Calculated properties

* amorphous InGaZnO4, O atom (bonded to 1 In, 1 Ga and 1 Zn; 3.18 Å from the defect) at an O vacancy (charge 0; the missing O was bonded to 3 In and 1 Zn; nearest metals In at 1.3 Å, In at 2.1 Å, Zn at 2.2 Å, In at 2.9 Å and Ga at 3.0 Å): DFT (r2SCAN) (remark: such values missed their lab check; a learned potential made the glass) ¹⁷O quadrupolar coupling constant C_Q 4.76 MHz, quadrupolar asymmetry parameter ηQ 0.39
* amorphous oxide with a metal composition of In:Ga:Zn = 4:1:1, O atom (bonded to 3 In and 1 Zn; 3.18 Å from the defect) at interstitial H (charge -1; as a hydroxyl; nearest metals Zn at 2.5 Å, In at 2.8 Å, In at 2.8 Å, Ga at 3.0 Å and Ga at 3.1 Å): DFT (r2SCAN) (remark: such values missed their lab check; a learned potential made the glass; it may ionize in a larger cell; metals trap two of the electrons, and in HSE06 such forms are almost never as stable as charge +1) ¹⁷O quadrupolar coupling constant C_Q -1.83 MHz, quadrupolar asymmetry parameter ηQ 0.66
* amorphous oxide of In and Zn in the atomic ratio 1:1, O atom (bonded to 3 In and 1 Zn; 2.90 Å from the defect) at an O vacancy holding two H (charge +2; as one H on metal and a hydroxyl; the missing O was bonded to 3 In and 1 Zn; nearest metals Zn at 1.9 Å, In at 2.2 Å, In at 2.2 Å, In at 2.7 Å and Zn at 3.3 Å): DFT (r2SCAN) (remark: such values missed their lab check; a learned potential made the glass; the structure isn't a minimum in HSE06) ¹⁷O quadrupolar coupling constant C_Q 3.74 MHz, quadrupolar asymmetry parameter ηQ 0.42
* amorphous In-Ga-Zn oxide (In:Ga:Zn = 2:1:1), O atom (bonded to 3 In; 2.76 Å from the defect) at interstitial H (charge -1; as a hydroxyl; nearest metals In at 2.6 Å, Zn at 2.6 Å, In at 2.6 Å, In at 2.6 Å and Zn at 2.7 Å): DFT (r2SCAN) (remark: such values missed their lab check; a learned potential made the glass; it may ionize in a larger cell; metals trap two of the electrons, and in HSE06 such forms are almost never as stable as charge +1) ¹⁷O quadrupolar coupling constant C_Q 6.03 MHz, quadrupolar asymmetry parameter ηQ 0.46
* amorphous In-Ga-Zn oxide (In:Ga:Zn = 3:1:2), O atom (bonded to 2 In and 1 Zn; 2.80 Å from the defect) at interstitial H (charge -1; as a hydroxyl; nearest metals In at 2.4 Å, In at 2.5 Å, Ga at 2.6 Å, Zn at 2.7 Å and Zn at 2.8 Å): DFT (r2SCAN) (remark: such values missed their lab check; a learned potential made the glass; metals trap two of the electrons, and in HSE06 such forms are almost never as stable as charge +1) ¹⁷O quadrupolar coupling constant C_Q 5.51 MHz, quadrupolar asymmetry parameter ηQ 0.41
* amorphous In-Zn oxide (In:Zn = 1:2), O atom (bonded to 2 In and 2 Zn; 2.70 Å from the defect) at an O vacancy holding one H (charge +1; as H on metal; the missing O was bonded to 4 In; nearest metals In at 1.9 Å, In at 2.2 Å, In at 2.5 Å, Zn at 2.9 Å and In at 2.9 Å): DFT (r2SCAN) (remark: such values missed their lab check; a learned potential made the glass) ¹⁷O quadrupolar coupling constant C_Q -1.04 MHz, quadrupolar asymmetry parameter ηQ 0.78
* In₂O₃ (amorphous), O atom (bonded to 4 In; 3.88 Å from the defect) at an O vacancy holding two H (charge 0; as two H on metals; the missing O was bonded to 4 In; nearest metals In at 2.1 Å, In at 2.4 Å, In at 2.7 Å, In at 2.8 Å and In at 3.5 Å): LAK on r2SCAN geometries (remark: such values missed their lab check; a learned potential made the glass; includes a lasting rearrangement of the glass) ¹⁷O quadrupolar coupling constant C_Q -1.85 MHz
* amorphous oxide of In and Zn in the atomic ratio 1:3, O atom (bonded to 2 In and 2 Zn at 2.07 to 2.24 Å), pristine structure from quench run 2: LAK on r2SCAN geometries (remark: such values missed their lab check; a learned potential made the glass) ¹⁷O quadrupolar coupling constant C_Q -1.70 MHz